At the GGA-PBEsol level, a neutral Pd-on-Y antisite in Y3PdIn2Al3 (P31m) (27-atom cell, from the pure elements) shows a formation energy E$_{f}$ of 2.0 eV.

According to r2SCAN+SOC, Ge substituting for Ti in Ti3AlC (Pm-3m) (1 in 24) has a DOS near E$_{F}$ (about ±0.4 eV) of 0.660 states/eV per atom.

According to r2SCAN+SOC, a (111)-oriented cubic Rh$_{3}$Ga surface (Pm$\bar{3}$m) (slab thickness = 10.9 Å) has a work function φ of 4.9 eV.

At the PET-OMAD-S+D3(BJ) (machine-learned potential) level, a sheet of ZrSnS4 (Pmc21) (1 layer) shows a cleavage energy of 0.5 J/m².

At the rSCAN level, tetragonal Al$_{4}$SnSiSe$_{2}$ (I$\bar{4}$) shows a ΔH$_{f}$ of -0.3 eV per atom.

According to GGA-PBEsol, a (101) thin film of CrAl$_{4}$ (~12 Å slab cut parallel to {215} of the tetragonal parent structure, with Ga occupying the outermost Al sites) has a work function φ of 4.4 eV.

At the r²SCAN level, the (11-20) surface of Ba2SrZn2Ga2 (R-3m) (6.7 Å film) shows a DOS near E$_{F}$ (about ±0.2 eV) of 0.752 states/eV per atom.

At the GGA-PBEsol level, Sb substituting for Co in L12 TaCo3 (Pm-3m) (1 in 24) (remark: doubtful) shows a ΔE$_{sub}$ of 0.9 eV.

At the PET-OMat-S (machine-learned potential) level, a neutral Al vacancy defect (Vac$_{\mathrm{Al}}$) (next to 2 As and 2 P) in monoclinic Ga$_{2}$Al$_{2}$P$_{3}$As (Pm) (32-atom supercell, referenced to the pure elements) shows a formation energy E$_{f}$ of 4.2 eV.

According to LDA, a (001)-oriented orthorhombic Ir$_{5}$Rh$_{4}$ surface (Immm) (slab thickness = 11.4 Å) has a DOS near E$_{F}$ (about ±0.2 eV) of 1.203 states/eV per atom.

At the PET-OMat-S (machine-learned potential) level, Mn4Ir2Co4CuAuAl4 (I-42m) shows a ΔH$_{f}$ of -0.4 eV per atom.

As measured, undoped MgWO4 (wolframite, P2/c) has a band gap of 4.06 eV (direct, optical absorption). According to GGA-PBEsol, a Rh atom occupying a Mg lattice site (Rh$_{\mathrm{Mg}}$) in wolframite-type MgWO$_{4}$ (1-in-4 replacement) (remark: doubtful: the moment doesn't fit the electron count, so bands are partly filled on this k-mesh) has a calculated largest E$_{g}$ near the Fermi energy of 1.052 eV and a calculated energy gap between occupied and unoccupied states of 0.000 eV.